Calculated properties

the gas-phase dissociative electron attachment e⁻ + TeH(iPr) → TeH⁻ + iPr was studied in B2GP-PLYP-D3(BJ)//ωB97X-D3(BJ) (remark: not checked against measurements), where its thermochemical threshold at 0 K equals 0.09 eV.